First-principles data

Q: What does DD-r2SCAN give for a Mg–Si defect pair (Mg(Si)–Si(C)) in 4H-silicon carbide (P63mc) (quasi-cubic (k) C and Si sites, total magnetic moment 1 μ_B for q = +1 and 0 μ_B for q = 0, metastable configuration for q = +1) (remark: one charge is never the lowest (negative U); such values missed their lab check)?
A: The relaxation energy (charge +1, from the geometry of charge 0) is 0.23 eV, the Huang Rhys factor (charge +1, from the geometry of charge 0) is 4.1, the effective phonon energy (charge +1, along the +1/0 configuration coordinate) is 42 meV, the relaxation energy (charge 0, from the geometry of charge +1) is 0.25 eV, the Huang Rhys factor (charge 0, from the geometry of charge +1) is 4.4 and the effective phonon energy (charge 0, along the +1/0 configuration coordinate) is 44 meV.

Q: What does DD-r2SCAN give for Lu on Hf's site next to a vacancy of O in monoclinic HfO2 (P21/c) (on the O site with 3 Hf neighbours at a mean 2.08 Å, net spin 0 μB at charge -1 and 1 μB at charge -2) (remark: the pair isn't bound at some charges; such values missed their lab check)?
A: The relaxation energy (charge -1, from the geometry of charge -2) is 0.87 eV, the Huang Rhys factor (charge -1, from the geometry of charge -2) is 21, the effective phonon energy (charge -1, along the -1/-2 configuration coordinate) is 33 meV and the effective phonon energy (charge -2, along the -1/-2 configuration coordinate) is 32 meV.

Task: estimate the r²SCAN result for B on Si's site next to S on Si's site in diamond cubic Si (Fd-3m) (net spin 0 μB at charge +1 and 1 μB at charge 0) (remark: such values missed their lab check).
Answer: relaxation energy (charge +1, from the geometry of charge 0) 0.03 eV, Huang Rhys factor (charge +1, from the geometry of charge 0) 1.0, effective phonon energy (charge +1, along the +1/0 configuration coordinate) 32 meV, relaxation energy (charge 0, from the geometry of charge +1) 0.03 eV, Huang Rhys factor (charge 0, from the geometry of charge +1) 0.99 and effective phonon energy (charge 0, along the +1/0 configuration coordinate) 31 meV

Task: estimate the HSE result for a C atom occupying an O lattice site (C(O)) in monoclinic zirconium dioxide (P21/c) (O site with 3 Zr ligands, mean bond length 2.09 Å, net spin moment 1 μB when the charge is +3 and 2 μB when it is +2) (remark: it has rearranged away from the named sites; one charge is never the lowest (negative U); the spin is unsure; from an extrapolated curve; such values missed their lab check).
Answer: relaxation energy (charge +2, from the geometry of charge +3) 3.44 eV

Q: What does HISS give for C on N's site in h-BN (P63/mmc) (net spin 1 μB at charge 0 and 0 μB at charge -1) (remark: such values missed their lab check)?
A: The relaxation energy (charge 0, from the geometry of charge -1) is 0.47 eV, the Huang Rhys factor (charge 0, from the geometry of charge -1) is 3.7, the effective phonon energy (charge 0, along the 0/-1 configuration coordinate) is 115 meV, the relaxation energy (charge -1, from the geometry of charge 0) is 0.47 eV, the Huang Rhys factor (charge -1, from the geometry of charge 0) is 3.6 and the effective phonon energy (charge -1, along the 0/-1 configuration coordinate) is 117 meV.

Q: What does DD-r2SCAN give for a C–H defect pair (C(O)–H(i)) in sapphire (aluminum oxide) (spin-polarized, total moment 0 μB at charge state +3 and 1 μB at charge state +2, not the lowest-energy structure but a metastable one at charge state +2) (remark: it has rearranged away from the named sites; one charge is never the lowest (negative U); such values missed their lab check)?
A: The relaxation energy (charge +3, from the geometry of charge +2) is 3.28 eV and the relaxation energy (charge +2, from the geometry of charge +3) is 4.40 eV.

Task: estimate the r²SCAN result for a B–Si defect pair (B(Si)–Si(N)) in β-silicon nitride (N site with Si coordination number 3 and average bond distance 1.74 Å, supercell moment 1 μB for charge -1, 0 μB for charge -2, metastable atomic arrangement for charge -1) (remark: one charge is never the lowest (negative U); the same atoms are lower as another defect; such values missed their lab check).
Answer: relaxation energy (charge -1, from the geometry of charge -2) 0.92 eV, Huang Rhys factor (charge -1, from the geometry of charge -2) 26, effective phonon energy (charge -1, along the -1/-2 configuration coordinate) 29 meV, relaxation energy (charge -2, from the geometry of charge -1) 0.93 eV, Huang Rhys factor (charge -2, from the geometry of charge -1) 25 and effective phonon energy (charge -2, along the -1/-2 configuration coordinate) 31 meV

Task: estimate the HSE result for Mn on Y's site in cubic Y2O3 (Ia-3) (on the Y site with 6 O neighbours at a mean 2.28 Å, net spin 3 μB at charge +1 and 4 μB at charge 0) (remark: such values missed their lab check).
Answer: relaxation energy (charge +1, from the geometry of charge 0) 1.48 eV, Huang Rhys factor (charge +1, from the geometry of charge 0) 33, effective phonon energy (charge +1, along the +1/0 configuration coordinate) 41 meV, relaxation energy (charge 0, from the geometry of charge +1) 1.66 eV, Huang Rhys factor (charge 0, from the geometry of charge +1) 48 and effective phonon energy (charge 0, along the +1/0 configuration coordinate) 31 meV